According to DFT-r2SCAN, the (11-20) Mg2Cd3SeTe4 surface (space group R3m) (4.5 Å film) has a conduction band minimum below the vacuum level of 3.2 eV.

According to DFT (LDA), the (010) Ca2CdSb2 surface (space group Cmc21) (8.6 Å film) has a conduction band minimum below the vacuum level of 3.0 eV.

According to DFT-r2SCAN, the (001) surface of InTeS (space group P21/c) (13.2 Å film) has a conduction band minimum below the vacuum level of 4.9 eV.

At the HISS level, the (10-11) alpha-rhombohedral boron surface (4.0 Å film) shows a conduction band minimum below the vacuum level of 5.0 eV.

According to DFT-HSE06, the (110) SrSiAs2 surface (space group I-42d) (12.6 Å film) has a conduction band minimum below the vacuum level of 2.8 eV.

At the HSE03 level, the (001) Lu2TiO5 surface (space group Cmcm) (10.3 Å film) shows a conduction band minimum below the vacuum level of 1.2 eV.

According to DFT-r2SCAN, the (100) surface of BaAl2S4 (space group P4/nbm) (7.7 Å film) has a conduction band minimum below the vacuum level of 2.6 eV.

At the DFT (LDA) level, the (100) LaZnSi surface (space group I-4m2) (4.2 Å film) shows a conduction band minimum below the vacuum level of 3.0 eV.

According to DFT-HSE06, a thin (10-10)-oriented layer of Ba2TiMnSe6 (about 12 Å thick) (remark: not the ground state; doubtful) has a conduction band minimum below the vacuum level of 4.1 eV.

According to r2SCAN+D4+SOC, the (11-20) LiSrP surface (space group P-6m2) (10.6 Å film) has a conduction band minimum below the vacuum level of 2.4 eV.

At the HISS+SOC level, a sheet of SiSbSe3 shows a conduction band minimum below the vacuum level of 4.2 eV.

At the DFT (LDA) level, the (11-20) surface of InGaNAs (space group R3m) (3.7 Å film) shows a conduction band minimum below the vacuum level of 4.0 eV.

At the DFT-PBEsol level, the (001) BaCaPb surface (space group Pnma) (9.6 Å film) shows a conduction band minimum below the vacuum level of 2.4 eV.

At the DFT-r2SCAN level, the (010) ZnSnAsSb surface (space group Cc) (8.6 Å film) shows a conduction band minimum below the vacuum level of 4.4 eV.

At the r2SCAN+SOC level, a (110)-oriented surface of neptunium dioxide (NpO2) (space group Fm-3m) (3.8 Å film) shows a conduction band minimum below the vacuum level of 3.3 eV.

At the DFT-PBEsol level, the (010) surface of Al2GaP2As (space group Imm2) (5.9 Å film) shows a conduction band minimum below the vacuum level of 5.2 eV.

At the DFT-HSE06 level, a (001)-oriented surface of barium titanate (BaTiO3) (space group C2/m) (18.1 Å film) shows a conduction band minimum below the vacuum level of 2.2 eV. Experiment gives BaTiO3 (P4mm) an electron affinity of 3.82 eV.

At the DFT (LDA) level, the (100) Al5NP3As surface (space group Imm2) (3.8 Å film) shows a conduction band minimum below the vacuum level of 4.2 eV.

According to r2SCAN+SOC, the (100) surface of ZnGeO3 (space group Pnma) (5.1 Å film) has a conduction band minimum below the vacuum level of 4.5 eV.

According to DFT-PBEsol, a (010)-oriented surface of lithium metatitanate (Li2TiO3) (space group C2/c) (8.6 Å film) has a conduction band minimum below the vacuum level of 4.3 eV.

At the HSE06@PBE level, the (100) PbFCl-type BaFI surface (6.9 Å film) shows a conduction band minimum below the vacuum level of 1.4 eV.

At the DFT-HSE06 level, the (010) surface of CuAl2Se3I (space group Cm) (3.9 Å film) shows a conduction band minimum below the vacuum level of 2.8 eV.

At the TM level, the (100) LiAgMoO4 surface (space group I-4) (12.6 Å film) shows a conduction band minimum below the vacuum level of 4.2 eV.

According to DFT-PBEsol, the (11-20) CdHg2Zn2S5 surface (space group R3m) (8.0 Å film) has a conduction band minimum below the vacuum level of 4.5 eV.